Simulation summary

PET-MAD-S 1.6 (machine-learned potential) run on TlTaF₆ (space group R-3m, #166) finished: lowest zone-centre optic mode frequency (negative when imaginary) = -73.72 cm^-1
SevenNet-l3i5 (machine-learned potential) run on Pb2ScO3F (space group P4/nmm) finished: lowest zone-centre optic mode frequency (negative when imaginary) = -119.7 cm^-1
Stillinger-Weber (force field) run on Cd₃ZnSe₃Te (space group Pm, #6) finished: lowest zone-centre optic mode frequency (negative when imaginary) = 69.99 cm^-1
PET-MAD-S 1.6 (machine-learned potential) run on CsAsH (space group C2/m, #12) finished: lowest zone-centre optic mode frequency (negative when imaginary) = 40.69 cm^-1